First-principles data

At the SevenNet-0+D3(BJ) (machine-learned potential) level, rhombohedral ordered ScAl₀.₅Ga₀.₅O₃ (space group R3) shows an arithmetic mean of the Voigt and Reuss shear moduli of 82.37 GPa, a VRH-averaged elastic modulus E of 215.3 GPa, a single-crystal elastic constant C11 of 333.2 GPa, a single-crystal elastic constant C12 of 166.3 GPa, a single-crystal elastic constant C13 of 115.7 GPa and a single-crystal elastic constant C33 of 248.2 GPa.